Calculated properties

HfTaPtSe₆, point defect As_{Se} (next to 1 Hf and 2 Ta) in a sheet, 1 of 18 replaced; DFT-PBE; substitution energy: 0.9 eV